{"compound": "NbCo₅", "space_group": "F-43m", "system": "neutral B interstitial defect (Bᵢ), 24-site supercell", "method": "DFT-HSE06", "DOS within ~0.4 eV of EF [states/eV per atom]": 0.380, "DOS spin polarization near EF [%]": -7.95, "total magnetization of the cell [μB]": 32.95, "largest atomic spin magnetic moment [μB]": 2.048}
{"compound": "ScMnAsO", "space_group": "P4/nmm", "system": "neutral Sc self-interstitial (Scᵢ), 32-site supercell", "method": "DFT-PBEsol", "DOS within ~0.4 eV of EF [states/eV per atom]": 0.424, "DOS spin polarization near EF [%]": -6.26, "largest atomic spin magnetic moment [μB]": 1.597}